First-principles data

r2SCAN+rVV10 run on rhombohedral CmH2Br [R-3m] finished: hole mass (in the ab plane) = 0.39 m_e
DFT (r2SCAN) run on orthorhombic NaSeF5 [Pnma] finished: hole mass (along b) = 8.4 m_e, hole mass (along a) = 8.7 m_e, hole mass (along c) = 37 m_e